| Crystal | Space group | experiment | Functional | Bandgap (r2SCAN, SOC not included) [eV] |
|---|---|---|---|---|
| monoclinic C2H12FN6O3P | Cm | - | r²SCAN | 5.50 |
| rhombohedral Ge2TeSe | R-3m | - | r²SCAN | 0.28 |
| GaAlCl4 | Pnna | - | r²SCAN | 4.69 |
| monoclinic C14H19ClO | P21/m | - | r²SCAN | 3.25 |
| K2PbCeS4 | P2/m | - | r²SCAN | 0.62 |
| monoclinic AlNaH3BP2O10 | C2/c | - | r²SCAN | 6.80 |
| monoclinic LuCl3 | C2/m | - | r²SCAN | 5.22 |
| monoclinic PbMgRbCs | P21/m | - | r²SCAN | 0.31 |
| Mg2AsN3 | Cmc21 | - | r²SCAN | 3.26 |
| monoclinic SrTiP2O8 | C2/c | SrTiP2O8 (phase not stated): optical gap = 3.6 eV (UV absorption edge, UV-Vis absorption) | r²SCAN | 3.23 |
| monoclinic Mg2K2Se2S | C2/m | - | r²SCAN | 3.09 |
| PbAu2Cl8 | I422 | - | r²SCAN | 1.42 |
| monoclinic Zn2P2O7 | C2 | - | r²SCAN | 4.62 |
| orthorhombic CdTl2RbF5 | Immm | - | r²SCAN | 3.68 |
| monoclinic GaBi3O6 | P21/c | - | r²SCAN | 2.55 |
| monoclinic Bi2Na3SbS6 | C2/m | - | r²SCAN | 1.34 |